Computed values

We ran r²SCAN+U on CsIn₂NpBr₆ [R3, no. 146] and found that its average Bader charge of Cs is 0.87 e, its average Bader charge of In is 0.75 e, its average Bader charge of Np is 1.99 e and its average Bader charge of Br is -0.73 e.

We ran r²SCAN+U on Co₂P₅O₁₅ [P2/c, no. 13] and found that its magnetic moment is 0.0 μB per atom.

When Hf2ZrPd4Si4 [Immm] is calculated with r2SCAN meta-GGA, the mean Bader basin volume V_Bader of Hf is 13.3 Å³, the mean Bader basin volume V_Bader of Zr is 15.4 Å³, the mean Bader basin volume V_Bader of Pd is 17.8 Å³ and the mean Bader basin volume V_Bader of Si is 15.5 Å³.

When Cs₂RbTaTe₄ [I4̄2m, no. 121] is calculated with r²SCAN+rVV10, the calculated smallest direct gap including spin–orbit coupling (SOC) is 1.53 eV.

When SrCaYRuO6 [Pc] is calculated with r²SCAN shifted to the HSE06 gap, the long-wavelength refractive index is 2.21, the clamped-ion dielectric permittivity ε(∞) is 4.88, the refractive index at a wavelength of 589 nm is 2.34, the optical birefringence (λ → ∞) is 0.027, the birefringence at 589 nm is 0.042 and the Vd is 8.6.

When Rb₅RuO₄F₂ [Amm2, no. 38] is calculated with r2SCAN meta-GGA, the average Bader charge of Rb is 0.86 e, the average Bader charge of Ru is 1.81 e, the average Bader charge of O is -1.09 e and the average Bader charge of F is -0.88 e.

When SrLa2SnO6 [R-3] is calculated with r2SCAN meta-GGA, the single-crystal elastic constant C15 is -16.2 GPa.

We ran r2SCAN meta-GGA on ScMgZrIr [F4̄3m, no. 216] and found that its colour parameter L* is 69, its CIELAB a* is 3, its CIELAB b* (+ yellow, − blue) is 3 and its chroma C* is 4.

We ran r²SCAN+U shifted to the HSE06 gap on Ca₂CrHfO₆ [P2₁/c, no. 14] and found that its calculated onset–gap separation (E_onset − E_gap) is 0.30 eV, its direct-transition absorption onset at α = 10 × 10⁴ cm⁻¹ is 2.66 eV, its absorption coefficient at 589 nm from direct transitions is 0.00 per μm and its theoretical maximum power conversion efficiency of a 0.5 μm thick solar cell from direct absorption is 9.1 %.

We ran r2SCAN meta-GGA on BaCu₃Al₂ [Cmcm, no. 63] and found that its absorptive part of the interband relative permittivity at 3 eV is 12 and its absorptive part of the interband relative permittivity at 5 eV is 5.3.

When ZnFeO(BO3) [Pmc21] is calculated with r²SCAN+U, the ΔHf is -2.0 eV per atom.

When Fr₃BiO₄ [P1̄, no. 2] is calculated with r²SCAN+rVV10, the average Bader charge of Fr is 0.85 e, the average Bader charge of Bi is 2.35 e and the average Bader charge of O is -1.22 e.

When TaRhAu₂ [Pmma, no. 51] is calculated with r2SCAN meta-GGA, the DOS at the Fermi level (SOC included) is 0.30 per eV per atom.

We ran r²SCAN+rVV10 on K₂NaBP₂ [C2/m, no. 12] and found that its average Bader charge of K is 0.79 e, its average Bader charge of Na is 0.81 e, its average Bader charge of B is -1.10 e and its average Bader charge of P is -0.64 e.

We ran r²SCAN+U on RbCe(CO₃)₂ [C2/c, no. 15] and found that its E_hull is 0.0 meV/atom and its ρ_calc is 3.88 g cm⁻³.

We ran r²SCAN+rVV10 shifted to the HSE06 gap on C₁₇H₁₈N₂O [P1̄, no. 2] and found that its RI at 589 nm (close to the ab-plane normal) is 1.70, its index of refraction at 9° to the b-axis for a wavelength of 589 nm is 1.96 and its refractive index at 589 nm in a direction 24° from the a axis is 1.99.

When CsScBr₄ [C2/c, no. 15] is calculated with r²SCAN+rVV10, the b-axis hole effective mass is 2.0 mₑ, the hole effective mass at 10 degrees from the crystallographic c direction is 2.5 mₑ and the hole effective mass at 10° from the a* axis is 4.9 mₑ.

When CrUS₄ [P2/m, no. 10] is calculated with r²SCAN+rVV10, the closest Cr–S contact distance is 2.41 angstrom and the closest U–S contact distance is 2.57 angstrom.

We ran r2SCAN meta-GGA on Yb₃Rh₂H₁₂ [P3̄m1, no. 164] and found that its ΔHf is -0.6 eV per atom.

When Au2ZnGa [P4/mmm] is calculated with r2SCAN meta-GGA, the spectral width of the indefinite-permittivity range is 0.00 eV and the absorptive part ε2 of the interband dielectric function averaged from 800 to 2500 nm is 54.

We ran r2SCAN meta-GGA on ScGaAl₂S₆ [C2/c, no. 15] and found that its mean Bader basin volume V_Bader of Sc is 10.1 Å³, its mean Bader basin volume V_Bader of Ga is 10.7 Å³, its mean Bader basin volume V_Bader of Al is 5.3 Å³ and its mean Bader basin volume V_Bader of S is 28.6 Å³.

We ran r2SCAN meta-GGA on Sr₂CoRhIn₄ [Amm2, no. 38] and found that its bulk elastic modulus is 48 GPa.

When Ge(SO₄)₂·2H₂O [P2₁/c, no. 14] is calculated with HSE06 hybrid DFT, the calculated min. direct gap is 6.50 eV and the calculated SOC-corrected band gap is 6.45 eV.

When MnAlF₅ [C2/c, no. 15] is calculated with r²SCAN+U, the magnetic moment is 0.0 μB per atom.

We ran r2SCAN meta-GGA on MgPdAu₂ [P4/mmm, no. 123] and found that its real permittivity ε′ at 633 nm is -13 and its imaginary part of the dielectric function at 633 nm is 16.

We ran r2SCAN meta-GGA on HfRhCuSn [F4̄3m, no. 216] and found that its mean Bader basin volume V_Bader of Hf is 13.5 Å³, its mean Bader basin volume V_Bader of Rh is 20.0 Å³, its mean Bader basin volume V_Bader of Cu is 13.7 Å³ and its mean Bader basin volume V_Bader of Sn is 18.7 Å³.

We ran r2SCAN meta-GGA on Hf₂ZnIn [I4/mmm, no. 139] and found that its colour parameter L* is 74, its CIELAB a* is 2, its CIELAB b* (+ yellow, − blue) is 3 and its chroma C* is 4.

We ran r2SCAN meta-GGA on Li₉Mg₃(PO₄)₄F₃ [P6₃, no. 173] and found that its ΔHf is -2.8 eV per atom.

We ran r2SCAN meta-GGA on HfNiAl [P6̄2m, no. 189] and found that its closest Ni–Al contact distance is 2.42 angstrom and its closest Hf–Ni contact distance is 2.69 angstrom.

When Ag₂MnBr₅ [Cm, no. 8] is calculated with r²SCAN+U+rVV10, the ΔHf is -0.6 eV per atom.

When Sr₂Zn₃Al₄Sn [P4̄m2, no. 115] is calculated with r2SCAN meta-GGA, the absorptive part of the interband relative permittivity at 3 eV is 20 and the absorptive part of the interband relative permittivity at 5 eV is 5.4.

We ran r2SCAN meta-GGA on TmPdZn [Pnma, no. 62] and found that its Zn quadrupolar coupling constant CQ (absolute value) is 8.32 MHz and its highest-frequency Zn NQR line is 2.48 MHz.